DFT results

We ran r2SCAN+rVV10 on Bi5Se8 (space group F-43m, no. 216) and found that its ε2^inter(3 eV) is 20 and its ε2^inter(5 eV) is 11.